| formula | space group | case | functional | remark | result |
|---|---|---|---|---|---|
| ligand substitution [Hf(OH)2(H2O)6]²⁺ + NH2OH ⇄ [Hf(NH2O)(OH)(H2O)5]²⁺ + 2 H2O in aqueous medium | - | ligand, in any protonation state: hydroxylamine | ωB97M-V/SMD//B3LYP-D4 with no outer waters | not checked against measurements, and ωB97M-V/SMD's mean absolute error on binding constants is 8.1 log units | log K at 25 °C 6.1; standard Gibbs free energy change for the reaction at 25 °C -34.8 kJ mol⁻¹ |
| SiHCl2 on the (111) surface of molybdenum | - | - | RPBE//rev-vdW-DF2 | the same calculation in rev-vdW-DF2 missed its lab check; some starts fell apart, so it may be short-lived | ΔEf (vs. HCl(g), SiH4(g), H2(g)) -2.90 eV |
| β-Si3N4 | - | Cr dopant on a Si site, charge -1, spin 3/2, about Cs symmetry, nucleus: Si with 4 N at 1.70 to 1.75 Å, 3.13 Å from the atom with the most spin, mean of 2 alike | PBEsol on HSE06 geometries | the isotropic part lacks core polarization | ²⁹Si isotropic hyperfine coupling constant -13.8 MHz; axial spin-dipolar term b of the ²⁹Si A-tensor (A∥ = a_iso + 2b) -0.88 MHz |
| amorphous SiO2 with 4.1 OH/nm² | - | reaction O-[C3H9Si]* + Ru(EtCp)2 → O-Ru(EtCp)* + [C3H9Si]EtCp (Ru(EtCp)2 = bis(ethylcyclopentadienyl)ruthenium) at a full inhibitor layer of (dimethylamino)trimethylsilane (bound by SiMe3(NMe2) + H* → SiC3H9* + C2H7N; 2.8 per nm²), less one molecule per cell,, 1.45 nm² supercell, gas pressure 10 Pa | transition-state theory on rev-vdW-DF2//r²SCAN+rVV10 | not checked against measurements; a higher saddle may lie on the way; from a constrained structure, not a true saddle; one patch of a glass that a learned potential made; the slab has a lower form; with estimated vibrations | lg(k/s⁻¹) for the reaction starting from the adsorbed state, 250 °C -27.2 |
| amorphous phase of In-Ga-Zn-O with 4:1:1 cation stoichiometry | - | O atom (bonded to 3 In; 3.74 Å from the defect) at interstitial H (charge -1; as a hydroxyl; nearest metals In at 2.3 Å, Zn at 2.4 Å, In at 2.5 Å, Zn at 2.5 Å and In at 2.7 Å) | r2SCAN | not checked against measurements; a learned potential made the glass; it may ionize in a larger cell; metals trap two of the electrons, and in HSE06 such forms are almost never as stable as charge +1; without the cell's charged background, about 0.2 eV higher per unit of positive charge; with the core hole its sign may differ | initial-state contribution to the O 1s binding energy shift from the average over O atoms in the defect-free film -0.75 eV; initial-state O 1s core-level binding energy shift relative to the same atom in the defect-free structure 0.04 eV |
| bare Ir(111) | - | Cl atom (in Cl3OW; bonded to W, and to Ir of the surface; Cl-W 2.48 Å, Cl-surface Ir 2.43 Å) of reacted WOCl4 (split into Cl3OW (on Ir) and Cl (on Ir)), coverage 0.98 per nm² | PBEsol ΔSCF on r²SCAN+rVV10 geometries | not checked against measurements; other products may be lower | Cl 2p3/2 core-level shift (CLS) from Cl bound to W in gas-phase WOCl4 after conversion to the vacuum scale by adding the adsorbate-free surface's work function -1.83 eV |
| 4H-SiC | P63mc | La dopant on a Si site, 4H polytype, quasicubic silicon site, -1 charge state, defect density 1 × 10²⁰ cm⁻³, without phonon-electron scattering | PBEsol (partly with r²SCAN force constants) + T-matrix and Boltzmann transport | the same calculation in r2SCAN missed its lab check on dopants that give free carriers; the defect's scattering is probably a little low; from a small supercell, whose images affect the defect strongly | average phonon-defect scattering rate at 2 THz due to force-constant changes only 1.3 ns⁻¹; average phonon-defect scattering rate at 3 THz due to force-constant changes only 10 ns⁻¹; average phonon-defect scattering rate at 4 THz due to force-constant changes only 120 ns⁻¹; average phonon-defect scattering rate at 6 THz due to force-constant changes only 180 ns⁻¹; average phonon-defect scattering rate at 8 THz due to force-constant changes only 120 ns⁻¹; average phonon-defect scattering rate at 12 THz due to force-constant changes only 62 ns⁻¹ |
| a free-standing (110) film of 10 cation layers cut from monoclinic (P21/c) HfO2 | - | bare | PBEsol on r²SCAN+rVV10 geometries | not checked against measurements | specific surface energy (mean of both faces) 1.53 J/m2; energy measured from that of the bulk P21/c monoclinic structure 362.2 meV per cation; magnitude of the vacuum-level step across the film 0.00 eV |